Task: estimate the HSE result for a slab cut parallel to the (110) plane of Sn$_{2}$Au$_{3}$Sb (thickness t ≈ 13 Å (ordered-cell indices)).
Answer: work function 4.42 eV

Q: What does GGA-PBEsol give for the (010) surface plane of IrYSi (space group No. 62) (4.2 Å thick film)?
A: The work function is 3.08 eV.

Task: estimate the r²SCAN result for the (110) surface of Ti2CoZn (space group P4/mmm) (4.2 Å film).
Answer: work function 4.28 eV

Task: estimate the r²SCAN result for the (001) surface plane of SnFe$_{8}$ (space group No. 139) (3.6 Å thick film).
Answer: work function 4.69 eV

Q: What does r²SCAN give for a neutral Te-on-Bi antisite (next to 2 Se and 4 Te) in a sheet of Bi2Sb4SeTe8 (30-atom cell) (remark: doubtful)?
A: The work function is 4.78 eV.

Task: estimate the AM05 result for a slab cut parallel to the (001) plane of AlPt$_{6}$Y$_{2}$ (thickness t ≈ 12 Å (ordered-cell indices)).
Answer: work function 4.50 eV

Q: What does HSE give for the (11$\bar{2}$0) surface plane of Hf$_{2}$CSe (space group No. 160) (6.8 Å thick film)?
A: The work function is 3.77 eV.

Q: What does GGA-PBEsol give for the (010) surface plane of AlMnSi (space group No. 62) (7.6 Å thick film)?
A: The work function is 4.35 eV.

Task: estimate the vdW-DF2 result for a two-dimensional structure of ZrCl (zirconium monochloride).
Answer: work function 4.58 eV

Task: estimate the GGA-PBEsol result for the (010) surface plane of ScYGe$_{2}$ (space group No. 26) (11.1 Å thick film).
Answer: work function 3.50 eV

Q: What does r²SCAN give for the (100) surface plane of MoW$_{4}$Nb (space group No. 12) (11.7 Å thick film)?
A: The work function is 4.27 eV.

Q: What does HSE give for the (10$\bar{1}$0) surface plane of Au$_{4}$MgCa$_{2}$Sr (space group No. 166) (7.2 Å thick film)?
A: The work function is 2.64 eV.

Task: estimate the rMS-RPBEl result for the (110) surface plane of InZnScMg (space group No. 216) (21.6 Å thick film).
Answer: work function 4.00 eV

Q: What does GGA-PBEsol give for the (001) surface plane of BiSc$_{5}$Se$_{4}$ (space group No. 71) (9.7 Å thick film)?
A: The work function is 3.28 eV.

Q: What does GGA-PBEsol give for a slab cut parallel to the (110) plane of AlCa$_{2}$Sr (~8 Å thick, indexed on the ordered crystal's axes, outermost Ca replaced by Y)?
A: The work function is 3.17 eV.

Task: estimate the HSE result for a Te-for-Se substitution (TeSe) in a sheet of Ta$_{2}$BSe$_{2}$ (1/14 substitution) (remark: doubtful).
Answer: work function 5.30 eV

Q: What does r2SCAN+rVV10 give for the (11$\bar{2}$0) surface plane of Ni$_{3}$GeSi (space group No. 187) (7.6 Å thick film)?
A: The work function is 5.00 eV.

Q: What does HSE give for the (11-20) surface of HfTe (space group P-6m2) (5.5 Å film)?
A: The work function is 3.67 eV.

Task: estimate the LDA result for a two-dimensional structure of TiZrHf$_{2}$Te$_{8}$ (space group No. 12) (2-layer).
Answer: work function 5.07 eV

Q: What does GGA-PBEsol give for the (110) surface plane of La$_{2}$H$_{5}$ (space group No. 141) (7.8 Å thick film)?
A: The work function is 1.83 eV.

Task: estimate the BEEF-vdW result for the (100) surface plane of IrFe$_{2}$ (space group No. 12) (16.7 Å thick film).
Answer: work function 4.71 eV

Q: What does optPBE-vdW give for a Cl-for-Se substitution (ClSe) in a sheet of PtSe$_{2}$ (platinum diselenide) (with 7.14% chlorine) (remark: doubtful)?
A: The work function is 4.76 eV.

Task: estimate the r²SCAN result for the (110) surface plane of ZrHf$_{3}$C$_{4}$ (space group No. 123) (11.6 Å thick film).
Answer: work function 4.11 eV

Task: estimate the r2SCAN+SOC result for the (110) surface plane of Ru$_{2}$MoHf$_{3}$ (space group No. 123) (11.4 Å thick film).
Answer: work function 4.34 eV

Task: estimate the r²SCAN result for the (110) surface of NbMoPt4 (space group Pmmm) (4.5 Å film).
Answer: work function 4.89 eV

Q: What does TM give for the (100) surface plane of IrMgGe (space group No. 129) (8.2 Å thick film)?
A: The work function is 4.27 eV.

Task: estimate the r²SCAN result for the (100) surface plane of Ag$_{2}$Pd$_{5}$Sc (space group No. 139) (9.9 Å thick film).
Answer: work function 4.51 eV

Task: estimate the WC result for the (10$\bar{1}$1) surface plane of Pd$_{4}$W (space group No. 166) (9.5 Å thick film).
Answer: work function 4.67 eV

Q: What does PBEsol+SOC give for a slab cut parallel to the (0001) plane of Ni$_{2}$Co (≈12-Å-thick layer, film plane {111} in the underlying cubic frame)?
A: The work function is 5.01 eV.

Q: What does LDA give for a (010) film of OsTe2 (about 13 Å thick, with S for the outermost Te)?
A: The work function is 4.98 eV.

Q: What does HSE give for the (110) surface plane of Al$_{5}$Ni$_{3}$Pt$_{2}$ (space group No. 123) (4.2 Å thick film)?
A: The work function is 4.92 eV.

Q: What does r²SCAN give for the (100) surface of Ti4Mo (space group P21/m) (8.9 Å film)?
A: The work function is 3.81 eV.